Simulation summary

* Nb5Ir7 in Pmm2, +2.4% isotropic strain within the (001) plane: r²SCAN longest distance from Ir to its first shell of neighbours 2.992 Å, strain normal to the (001) plane -1.976 %
* Ba2Ir3O8 in C2/m, +1.2% biaxial strain in the (001) plane: r²SCAN longest distance from Ir to its first shell of neighbours 2.108 Å, strain normal to the (001) plane -1.201 %